First-principles data

| Compound | Case | Functional | Bader net atomic charge on the reacting Ti atom, transition state [e] | Bader net atomic charge on the reacting Cl atom, transition state [e] | Bader net atomic charge on the reacting H atom, transition state [e] |
|---|---|---|---|---|---|
| TiN(111) surface with every next-layer N site occupied by NH | reaction N-TiCl3* + H → N-TiCl2* + HCl (ligand's removal by a hydrogen atom; following N-H* + TiCl4 → N-TiCl3* + HCl; the grafted Ti is bonded to one N and two NH of the surface), surface supercell of 0.93 nm² | r2SCAN+rVV10 | 2.06 | -0.53 | -0.01 |